First-principles data

r2SCAN predicts that AuBa2 [Fm-3m] has a net magnetization of 0.00 μB/atom. r2SCAN predicts that Na4Cr5O10 [C2/m] has a largest atomic magnetic moment of 2.32 Bohr magnetons, a magnetisation μ0M of 0.00 T, an abs((N_↑ − N_↓)/(N_↑ + N_↓)) at EF of 0.0 % and an energy of the lowest non-ferromagnetic order relative to the ferromagnetic state of -13 meV per magnetic atom.